First-principles data

transition-state theory on RPBE//r2SCAN+rVV10 predicts that the etch step (*O)3Si(NH2) + HCl(g) → (*O)2SiCl(NH2) + *OH (HCl breaking the Si-O back bond) on NH2-terminated α-cristobalite SiO2(101) at 4.9 NH2 nm⁻² (1.63 nm² slab model) (remark: r2SCAN+rVV10 missed its lab check on barriers; a higher saddle may lie on the way; a proton is already shared or passed in the adsorbed state; the surface is metastable, as it has a lower form) has a log10 of the forward rate constant (s⁻¹) at 25 °C, starting from the adsorbed reactant of -20.5 and a log10 of the forward rate constant (s⁻¹) at 250 °C, starting from the adsorbed reactant of -6.3.